Calculated properties

## Fe3F8·2H2O (P-1)
r2SCAN+U results
VBM offset between the two spin channels: 1.56 eV
energy of the other spin channel's band edge above the conduction band minimum: 0.01 eV

## InK3C12O12F18 (P-3)
r2SCAN results
electric field gradient Vzz at In: -2.60 ×10²¹ V/m²
electric field gradient asymmetry η at the indium nucleus: 0.00
abs(CQ) for In: 48.6 MHz
highest ν_NQR(In): 8.10 MHz

## Pd2NbTaB2 (Amm2)
r2SCAN results
avg. Bader charge (Ta): 1.56 e
avg. Bader charge (Nb): 1.45 e
avg. Bader charge (Pd): -0.61 e
avg. Bader charge (B): -0.89 e

## AcFeIO6 (P312)
r2SCAN results
effective mass of electrons: 3.50 m₀